[DFT (r2SCAN)] SnTiO3 in Amm2: average electron effective mass = 1.11 m₀
[r²SCANh] Sc2YAlO6 in R3: calculated minimum direct band gap = 6.033 eV
[HSE06@PBE] ZnSiN2 in R3m, under uniaxial strain of -1.5% in the [11-20] direction: calculated minimum direct band gap = 2.183 eV
[DFT (PBEsol)] Ga2AlPAs2 in Cm, -1% (001) biaxial strain: mean atomic volume = 22 Å³/atom
[DFT (PBE)] Ti6V2C5 in R-3m: mean atomic volume = 12 Å³/atom
[PBE+U] Na2Mn3InO8 in R-3m: mean atomic volume = 12 Å³/atom
[DFT (PBE)] Ti2TaCu3 in P3m1, at 10 GPa: DOS near E_F (about ±0.2 eV) = 0.987 states/eV per atom
[HSE06@PBE] GeBi3SbTe7 in P3m1, -2.25% biaxial strain in the (0001) plane: calculated bandgap = 0.7 eV
[MACE-MPA-0 (machine-learned potential)] BaAl2SnO6 in R32: lowest zone-center optical phonon frequency (negative if imaginary) = -209.9 cm⁻¹
[PET-OMat-S (machine-learned potential)] LaTeCl in P4/nmm: mean atomic volume = 29 Å³/atom
[DFT (PBE)] Li3SrInTe4 in P-43m: average electron effective mass = 0.28 m₀
[PET-MAD-S 1.6 (machine-learned potential)] Ag2Bi2Se3S in Imm2: lowest zone-center optical phonon frequency (negative if imaginary) = -66.92 cm⁻¹
[DFT (PBE)] CoNi3Si4 in R3, -1% biaxial strain in the (0001) plane: DOS near E_F (about ±0.2 eV) = 0.297 states/eV per atom, energy relative to the unstrained structure = 2.204 meV atom⁻¹, mean in-plane stress σ_∥ (positive = tensile) = -3.214 GPa
[DFT (r2SCAN)] ScAlBN3 in P-3m1: cell length a = 3.524 Å, c lattice constant = 11.52 Å, D_calc = 3.344 g/cm3, mean nearest-neighbour distance = 1.749 Å
[DFT (PBE)] YSc6InN8 in C2/m: average electron effective mass = 0.28 m₀
[DFT (PBE)] InBC in P-6m2: mean Fermi velocity ⟨v_F⟩ = 6.983 10⁵ m/s